| formula | system | theory | kinetic energy of the SiHCl2 centre-of-mass motion normal to the surface after 18.39 fs [eV] | kinetic energy of the SiHCl2 centre-of-mass motion normal to the surface after 40.39 fs [eV] | kinetic energy of the SiHCl2 centre-of-mass motion normal to the surface after 64.59 fs [eV] | kinetic energy of the SiHCl2 centre-of-mass motion normal to the surface after 97.59 fs [eV] | kinetic energy of the SiHCl2 centre-of-mass motion normal to the surface after 156.99 fs [eV] |
|---|---|---|---|---|---|---|---|
| Si(110), with one H on each top Si atom, then modified (added HCl: 1.6 per nm²) | recoil ejection of SiHCl2 from the surface, kick along the outward normal to the group SiHCl2 as a whole, which has 1 Si-Si bond to the surface and whose Si lies 1.09 Å below the highest atom, 1.25 nm² cell at 0 K, one trajectory after a recoil of 4.212 eV | r²SCAN molecular dynamics | 3.62 | 2.56 | 1.61 | 0.73 | 0.21 |